DFT results

Calculations on an orthorhombic Zn6Ni6Ca(0 0 1) slab (Immm, no. 71) (spin-unpolarized) with DFT-r2SCAN yield a surface energy of 1.49 J/m2.

Calculations on the (01-1) surface of Ga31SbO48 (P1) with DFT-r2SCAN yield a surface energy of 1.13 J/m2.

Calculations on a tetragonal Al4Rh5Fe(1 0 5) slab (P4/mmm, no. 123) with DFT-r2SCAN yield a surface energy of 2.09 J/m2.

With r²SCAN+rVV10, we obtain for the (1 1 1) facet of tetragonal FeAl3 (iron trialuminide) (P42/mnm, no. 136) (spin-unpolarized) a surface energy of 2.04 J/m2.

With r²SCAN+rVV10, we obtain for the (331) surface of HgCd3Te4 (P-43m) a surface energy of 0.42 J/m2.

With r²SCAN+rVV10, we obtain for a hexagonal La5Si3(11-22) slab (P63/mcm, no. 193) a surface energy of 1.00 J/m2.

With DFT-r2SCAN, we obtain for an orthorhombic Rh4NiY2B4(1 3 3) slab (Fmmm, no. 69) (spin-unpolarized) a surface energy of 1.90 J/m2.

Calculations on an orthorhombic NbSi(0 1 1) slab (Immm, no. 71) with DFT-r2SCAN yield a surface energy of 1.95 J/m2.

Calculations on the (0001) surface of ErCu4Be (R3m) with DFT-r2SCAN yield a surface energy of 1.76 J/m2.

Calculations on the (20-21) surface of Sc3Ir2In3 (P-62m) with DFT-r2SCAN yield a surface energy of 1.31 J/m2.

Calculations on the (110) surface of HfZrTc2 (Fm-3m) with r²SCAN+rVV10 yield a surface energy of 2.73 J/m2.

Calculations on the (10-17) surface of Ti2CO (R-3m) with DFT-r2SCAN yield a surface energy of 1.81 J/m2.

Calculations on an orthorhombic RuHg12Mg3S16(1 1 1) slab (Fmm2, no. 42) with r²SCAN+rVV10 yield a surface energy of 0.45 J/m2.

Calculations on a monoclinic CuAgF3(1 0 -1) slab (P21/c, no. 14) with r²SCAN+U+rVV10 yield a surface energy of 0.76 J/m2.

With r²SCAN+rVV10, we obtain for a tetragonal Ti2SrBa2O7(0 0 1) slab (I4/mmm, no. 139) a surface energy of 0.56 J/m2.

With DFT-r2SCAN, we obtain for a monoclinic Ni7Cr3(1 1 0) slab (C2/m, no. 12) a surface energy of 2.58 J/m2.

Calculations on an orthorhombic ordered Sn0.5Ge0.5O2(1 0 0) slab (Cmmm, no. 65) with r²SCAN+rVV10 yield a surface energy of 1.60 J/m2.

Calculations on a monoclinic Sr3LaC2N4F5(1 1 -2) slab (Cm, no. 8) with DFT-r2SCAN yield a surface energy of 0.68 J/m2.

Calculations on a hexagonal BiPd2Se(20-21) slab (P-6m2, no. 187) with r²SCAN+rVV10 yield a surface energy of 0.76 J/m2.

Calculations on a thallium magnesium fluoride fluoroperovskite(1 0 0) slab with DFT-r2SCAN yield a surface energy of 0.44 J/m2.

Calculations on the (001) surface of Sn5Te7 (C2/m) with DFT-PBEsol yield a surface energy of 0.16 J/m2.

With DFT-r2SCAN, we obtain for a trigonal Bi4As2Se3(0001) slab (P-3m1, no. 164) a surface energy of 0.09 J/m2.

Calculations on a palmierite-type Nb2Ba3O8(11-23) slab with DFT-r2SCAN yield a surface energy of 0.66 J/m2.

With r²SCAN+rVV10, we obtain for the (20-1) surface of Ag2In2TeSe3 (C2) a surface energy of 0.43 J/m2.